Calculated properties

formula, case, functional, remark, segregation energy from the ninth atomic layer to the third atomic layer (between the dimer rows) (negative if favourable) [eV], segregation energy from the ninth atomic layer to the fourth atomic layer (between the dimer rows) (negative if favourable) [eV], segregation energy from the ninth atomic layer to the fourth atomic layer (under a dimer row) (negative if favourable) [eV], segregation energy from the ninth atomic layer to the sixth atomic layer (negative if favourable) [eV]
clean silicon(001)-2×1 with its top two layers of germanium, "neutral Ga atom on Si's site, 2.36 nm² cell", HSE06-D3(BJ)//r2SCAN+rVV10, r2SCAN+rVV10 missed its lab check; its electronic state is in doubt, -0.50, -0.31, -0.17, -0.08